Cu2HgSiSe4 [I-42m, No. 121], biaxial ε∥ = -1.5%, (001) plane; DFT-r2SCAN (remark: without LO-TO splitting); top zone-centre optical mode: 412 cm^-1
ZrSn2S5Se [P3m1, No. 156], biaxial ε∥ = +1.6%, (0001) plane; HSE06+D3(BJ) (remark: without LO-TO splitting); top zone-centre optical mode: 358 cm^-1
In7As5Sb2 [I-4m2, No. 119]; DFT-r2SCAN (remark: without LO-TO splitting); top zone-centre optical mode: 218 cm^-1
BaMgAg2V2O8 [P-3, No. 147], +1.5% uniaxial deformation along [1-100]; HSE12s (remark: without LO-TO splitting); top zone-centre optical mode: 939 cm^-1
Ge2MnSe4 [R-3m, No. 166], at 1 GPa; r2SCAN+rVV10 (remark: without LO-TO splitting); top zone-centre optical mode: 262 cm^-1
Li4OBr2 [I4/mmm, No. 139]; DFT-r2SCAN (remark: without LO-TO splitting); top zone-centre optical mode: 524 cm^-1
WCu2 [I4/mmm]; DFT-r2SCAN (remark: without LO-TO splitting); top zone-centre optical mode: 238 cm^-1
Ag3TiF7 [Cm], on the lattice of Ag3HfF7; DFT-HSE06 (remark: without LO-TO splitting); top zone-centre optical mode: 543 cm^-1
TeSe2 [C2]; PET-OMat-S+D3(BJ) (machine-learned potential) (remark: doubtful: it relaxed to a cell whose proportions differ from the given one's by over 8%; without LO-TO splitting); top zone-centre optical mode: 183 cm^-1
Sc4AlN5 [Immm]; DFT-r2SCAN (remark: without LO-TO splitting); top zone-centre optical mode: 710 cm^-1
MgZnS2 [I-42d, No. 122], +1% uniaxial deformation along [110]; DFT-r2SCAN (remark: without LO-TO splitting); top zone-centre optical mode: 353 cm^-1
Cu2CoSnS4 [I-42m]; DFT-PBEsol (remark: not the ground state; without LO-TO splitting); top zone-centre optical mode: 338 cm^-1